Simulation summary

| compound | symmetry | system | theory | remark | ionization potential [eV] |
|---|---|---|---|---|---|
| Y2ScAlO6 | P21/c | (010) slab, 5.5 Å slab | HSE | - | 6.69 |
| IrInO4 | I41md | (110) slab, 4.6 Å slab | r²SCAN | - | 6.58 |
| RbAlS2 | Ama2 | (110) slab, 10.5 Å slab | HSE | - | 6.09 |
| CaCuAs | I41md | (110) slab, 7.2 Å slab | HSEsol+SOC | doubtful: this k-mesh is coarse for a metal | 4.38 |